Calculated properties

crystal, space group, system, method, remark, result, observed
K1 La1 S2(11-20) surface, "R-3m, no. 166", slab thickness = 10.6 Å, r2SCAN, -, surface energy γ 0.74 J/m2, -
Zr5FeSb3, P63/mcm, -, r2SCAN, -, "near-Fermi-level density of states (DOS, window half-width ≈ 0.4 eV) 0.603 states/eV per atom; degree of spin polarisation around EF 5.24 %; largest single-site spin moment (m_max) 2.435 μ_B", -
Bi1 Fe1 O6 Pb2(010) surface, "C2/m, no. 12", slab thickness = 11.3 Å, LDA, not the ground state, ionization potential 5.34 eV, -
Mo1 W1, "R3, no. 146", -, r²SCAN+SOC, -, "near-Fermi-level density of states (DOS, window half-width ≈ 0.4 eV) 0.478 states/eV per atom", -
Al2 C1(10-10) surface, "P63/mmc, no. 194", slab thickness = 13.5 Å, r2SCAN, -, mean distance to the closest neighbouring atom 2.043 Å; slab thickness between the outermost nuclei 12.27 Å; shortest interatomic distance 1.966 Å, -
K2 P1 Rb1, "Fm-3m, no. 225", "Bi dopant on a P site, 1 in every 8 substituted", PBEsol, -, calculated largest energy gap near the Fermi level 0.867 eV; calculated E_gap (HOMO-LUMO) 0.867 eV, -
Mg1 O8 Ta2 Zr1, "P2, no. 3", "N dopant on an O site (site 2 of 4), 1 in every 16 substituted", HSE06, -, a-axis lattice constant 4.802 Å; unit cell dimension b 5.724 Å; unit-cell parameter c 5.116 Å; average distance from the impurity site to the 3 nearest atoms 2.112 Å; lattice volume change on a per-atom basis 0.993 %, -
wurtzite BP, -, -, HSE06, -, calculated largest energy gap near the Fermi level 1.722 eV; calculated E_gap (HOMO-LUMO) 1.722 eV, BP (F-43m): band gap 2.1 eV
Ag1 La2 Ni4 P3, "P-4m2, no. 115", "neutral native Ni interstitial, calculated in a cell of 30 atoms", PBEsol, -, "near-Fermi-level density of states (DOS, window half-width ≈ 0.4 eV) 0.535 states/eV per atom", -
In1 La2(010) surface, "Pnma, no. 62", slab thickness = 5.5 Å, r²SCAN+SOC, -, "near-Fermi-level density of states (DOS, window half-width ≈ 0.2 eV) 1.400 states/eV per atom", -
hexagonal close-packed Sn(0001) surface, -, slab thickness = 21.3 Å, PBEsol, -, electron work function 4.04 eV, Sn (I41/amd): work function 4.35 eV
F1 O1 Sm1, "Pnma, no. 62", -, PET-OMat-S (machine-learned potential), -, cell volume per atom 13.6 Å^3/atom, -
FrNiBr3, P63/mmc, -, HLE16, -, largest single-site spin moment (m_max) 1.285 μ_B, -
As1 Sb3 Se6, "P21/m, no. 11", "ultrathin sheet, 2-layer slab", vdW-DF2, -, calculated energy band gap 0.39 eV, -
CaCrO3, Pnma, "(001) surface, 5.2 Å film", vdW-DF-C09, not the ground state, "near-Fermi-level density of states (DOS, window half-width ≈ 0.2 eV) 0.645 states/eV per atom; degree of spin polarisation around EF 100 %; largest single-site spin moment (m_max) 1.848 μ_B", -
Ti4Pt3, R-3, -, HSE03, -, "near-Fermi-level density of states (DOS, window half-width ≈ 0.4 eV) 0.753 states/eV per atom", -
Ru2Co2NiAl5, -, "(11-20) film, about 8 Å thick (on the ordered crystal's own axes)", HSE06, -, electron work function 4.74 eV, -
Ge1 La1 Ti1, "P4/nmm, no. 129", -, HSE12s, -, "near-Fermi-level density of states (DOS, window half-width ≈ 0.2 eV) 0.533 states/eV per atom; degree of spin polarisation around EF -38.86 %; largest single-site spin moment (m_max) 1.136 μ_B", -
CdZn4S2Se3, R3m, -, PBEsol, -, cell volume per atom 22.1 Å^3/atom, -
S4 Se4 Sn3 V1, "P2/m, no. 10", "Bi dopant on a S site (next to 3 Sn), 1 in every 8 substituted", r²SCAN+D3(BJ), -, a-axis lattice constant 6.383 Å; unit cell dimension b 3.762 Å; unit-cell parameter c 12.19 Å; average distance from the impurity site to the 3 nearest atoms 2.903 Å; lattice volume change on a per-atom basis 3.660 %, -
In8 S1 Se4 Te3, "P3m1, no. 156", "neutral In vacancy (site 4 of 8), calculated in a cell of 48 atoms", LDA, doubtful, net spin magnetisation per cell 0.000 μ_B; largest single-site spin moment (m_max) 0.000 μ_B, -
Ge3O4, -, "(010) film, about 12 Å thick", PBEsol, -, calculated minimum direct band gap 1.765 eV, -
Ag2 Al1 Y3, "P4/mmm, no. 123", "Zn dopant on an Ag site, 1 in every 8 substituted", r²SCAN-L, doubtful: it includes the strain energy of another functional's geometry, substitution energy -0.16 eV, -
InBi4Se7, P-3m1, "neutral Se vacancy (site 3 of 4), 36-atom cell", r²SCAN+D3(BJ), -, average outward displacement of the defect's nearest neighbors -0.186 Å; maximum host-atom displacement 0.187 Å, -
Br5 Cs2 F1 Re1(100) surface, "I4mm, no. 107", slab thickness = 7.5 Å, r²SCAN+D3(BJ), not the ground state, conduction band minimum below the vacuum level 4.11 eV, -
Al1 O1 Ti2, "P63/mmc, no. 194", "neutral Ti vacancy, calculated in a cell of 32 atoms", PBEsol, -, "near-Fermi-level density of states (DOS, window half-width ≈ 0.4 eV) 0.566 states/eV per atom", -
HfTi3C2, P-3m1, "neutral Ti-on-Hf antisite, 36-atom cell", r2SCAN, -, "near-Fermi-level density of states (DOS, window half-width ≈ 0.4 eV) 0.764 states/eV per atom", -
Cl1 Li1(001) surface, "P42/mnm, no. 136", slab thickness = 11.8 Å, r²SCAN+D4, -, calculated energy band gap 6.54 eV, bulk Cl1 Li1 (phase not stated): band gap 9.4 eV (minimum gap)
Au2 Sn1(101) surface, "I4/mmm, no. 139", slab thickness = 10.2 Å, r2SCAN, -, surface energy γ 0.59 J/m2, -
Co1 V8, "I4/mmm, no. 139", -, r2SCAN, -, cell volume per atom 12.8 Å^3/atom, -
Cu2 Ge1 Pd6(10-10) surface, "P-62m, no. 189", slab thickness = 6.3 Å, HSE06, -, calculated energy band gap 0.00 eV, -
Hf2 Mg1 Ni2(100) surface, "P4/mbm, no. 127", slab thickness = 3.6 Å, r2SCAN, -, electron work function 3.60 eV, -